Computed values

We ran r2SCAN meta-GGA on tetragonal Sn₄Ga₃CuBa₂ (P4̄m2) and found that its cell volume per atom is 26.3 Å^3/atom.

When monoclinic Al₂Cu₄Zr (P2₁/m) is calculated with r2SCAN meta-GGA, the cell volume per atom is 14.1 Å^3/atom.

When orthorhombic Zn₃Rh₂Sr (Cmcm) is calculated with r2SCAN meta-GGA, the cell volume per atom is 18.5 Å^3/atom.

We ran r2SCAN meta-GGA on monoclinic HfEuO₃Cl (C2/m) and found that its cell volume per atom is 16.8 Å^3/atom.

We ran r2SCAN+rVV10 on monoclinic Cd₂Rb₂SeS₂ (C2/m) and found that its cell volume per atom is 30.1 Å^3/atom.

When orthorhombic Rb₂CsTe₂ (Cmcm) is calculated with r2SCAN+rVV10, the cell volume per atom is 48.2 Å^3/atom.

When rhombohedral PuPaO₄ (R3̄m) is calculated with r2SCAN+U, the cell volume per atom is 13.7 Å^3/atom.

We ran r2SCAN meta-GGA on tetragonal Zn₅Ti₄Sc (P4/mmm) and found that its cell volume per atom is 16.0 Å^3/atom.

We ran r2SCAN meta-GGA on tetragonal GaHfIr₂ (I4/mmm) and found that its cell volume per atom is 15.6 Å^3/atom.

We ran r2SCAN+rVV10 on Cs2RhBr5 (I4mm) and found that its cell volume per atom is 36.5 Å^3/atom.

We ran r2SCAN meta-GGA on hexagonal Zr₅Sc (P6̄2m) and found that its cell volume per atom is 23.6 Å^3/atom.

We ran r2SCAN meta-GGA on Ta3CSb (Cmcm) and found that its cell volume per atom is 16.2 Å^3/atom.

We ran r2SCAN meta-GGA on cubic NiLaSi (P2₁3) and found that its cell volume per atom is 20.1 Å^3/atom.

We ran r2SCAN+rVV10 on In2GaAlSe6 (C2/c) and found that its cell volume per atom is 25.8 Å^3/atom.

When monoclinic C₁₇H₁₀BrNO₄ (P2₁) is calculated with r2SCAN+rVV10, the cell volume per atom is 10.8 Å^3/atom.

We ran r2SCAN+rVV10 on hexagonal MoNbS₄ (P6̄m2) and found that its cell volume per atom is 18.7 Å^3/atom.